When the V_Si[0] defect (site 7 of 14) in ordered Sn0.0625Ge0.0625Si0.875 (#160) (48-atom cell, from the pure elements) is calculated with r2SCAN meta-GGA (remark: doubtful), the defect formation enthalpy ΔHf is 3.81 eV.